{"formula": "GaSF", "sg": "Pnnm", "case": "sheet, 3 layers", "xc": "rVV10", "electron affinity [eV]": 5.48}
{"formula": "KTlSe3(110) slab", "sg": "Cmc21", "case": "12.0-Å-thick slab", "xc": "WC", "electron affinity [eV]": 3.73}
{"formula": "Cs2TlMnCl6", "case": "slab model of the (110) surface, slab thickness of about 8 Å, indexed in the ordered cell, Cl atoms nearest the surface replaced with F", "xc": "GGA-PBEsol", "electron affinity [eV]": 4.23}
{"formula": "Tl4ZrTe4", "sg": "C2/m", "case": "(110) surface, 16.2 Å film", "xc": "HSE", "electron affinity [eV]": 3.50}
{"formula": "MgCd2S3(001) slab", "sg": "Immm", "case": "11.3-Å-thick slab", "xc": "rev-vdW-DF2", "electron affinity [eV]": 5.15}
{"formula": "SrAg2S2", "sg": "P-3m1", "case": "(0001) surface, 13.8 Å film", "xc": "HISS+SOC", "electron affinity [eV]": 3.02}
{"formula": "CaSn2Br6", "sg": "C2/m", "case": "freestanding sheet, N = 2 layers", "xc": "rVV10", "electron affinity [eV]": 4.20}
{"formula": "LaHCl2", "sg": "R3m", "case": "freestanding sheet, N = 3 layers", "xc": "HSE06+D3", "remark": "doubtful", "electron affinity [eV]": 2.57}
{"formula": "Ga2AlAsTe3(010) slab", "sg": "Cm", "case": "10.2-Å-thick slab", "xc": "HSE", "electron affinity [eV]": 3.99}
{"formula": "CdZn3S4(010) slab", "sg": "Cm", "case": "3.9-Å-thick slab", "xc": "GGA-PBEsol", "electron affinity [eV]": 3.39}
{"formula": "Zr2SeTe3", "case": "freestanding sheet", "xc": "HSE", "electron affinity [eV]": 4.92}
{"formula": "TlCuHfS3(110) slab", "sg": "Cmcm", "case": "7.1-Å-thick slab", "xc": "r²SCAN", "electron affinity [eV]": 3.57}
{"formula": "K2PbSSe", "sg": "P21/m", "case": "(010) surface, 6.5 Å film", "xc": "r²SCAN", "electron affinity [eV]": 1.48}
{"formula": "Hf5SSe9", "sg": "Cm", "case": "freestanding sheet, 1L", "xc": "rev-vdW-DF2", "electron affinity [eV]": 5.16}
{"formula": "Cs2AgCuBr6", "sg": "I4/mmm", "case": "(100) surface, 11.1 Å film", "xc": "r²SCAN", "electron affinity [eV]": 6.00}
{"formula": "Ag2HgSiS3Te(010) slab", "sg": "Cm", "case": "11.9-Å-thick slab", "xc": "vdW-DF3-opt1", "electron affinity [eV]": 4.93}
{"formula": "K2NaScF6", "case": "slab model of the (100) surface, ≈12 Å thick, F → Br substitution at the outermost F sites", "xc": "r²SCAN", "electron affinity [eV]": 3.25}
{"formula": "RhAsTe", "case": "slab model of the (001) surface, ≈12-Å-thick layer", "xc": "HLE17", "electron affinity [eV]": 5.71}
{"formula": "Be2SnSiP4(100) slab", "sg": "I-4", "case": "5.2-Å-thick slab", "xc": "HSE", "electron affinity [eV]": 4.44}
{"formula": "TlInF3(010) slab", "sg": "C2/m", "case": "8.7-Å-thick slab", "xc": "LDA", "electron affinity [eV]": 3.72}
{"formula": "CmCl3", "sg": "P63/m", "case": "(0001) surface, 8.2 Å film", "xc": "HISS", "electron affinity [eV]": 2.20}
{"formula": "Cd2ZnS2Te", "sg": "Imm2", "case": "(100) surface, 4.1 Å film", "xc": "r²SCAN", "electron affinity [eV]": 3.41}
{"formula": "SrAgBi(110) slab", "sg": "F-43m", "case": "5.0-Å-thick slab", "xc": "TM", "electron affinity [eV]": 2.85}
{"formula": "Ga2PSb(110) slab", "sg": "I-42d", "case": "12.3-Å-thick slab", "xc": "r²SCAN+D3(BJ)", "electron affinity [eV]": 4.03}